Compound; Space group; System; Method; Remark; Highest-frequency Γ mode without LO–TO splitting [1/cm]
Al1 Co1 Ge1; No. 129; +2% equibiaxial strain in (110), other strain components zero; DFT-r2SCAN; without LO-TO splitting; 335
RbCdSbBr3Cl3; P1; -; DFT-r2SCAN; without LO-TO splitting; 228
Cs2 K2 P2 Zn1; No. 166; +1.5% equibiaxial strain in (11-20), other strain components zero; DFT-PBEsol; without LO-TO splitting; 400
Mg2C; Fm-3m; +2.25% biaxial strain in the (110) plane; DFT (LDA); without LO-TO splitting; 424
Ir1 Pt4; No. 87; +2% [110] uniaxial strain; DFT-PBEsol; without LO-TO splitting; 181
Al2 N5 Sc2 Y1; No. 139; -; DFT-PBEsol; without LO-TO splitting; 750
Al1 Cu2 Ta1; No. 99; -; MACE-MPA-0 (machine-learned potential); without LO-TO splitting; 288
Pt2 Si1 Sn1 Ti2; No. 160; -; PET-OMat-S (machine-learned potential); without LO-TO splitting; 327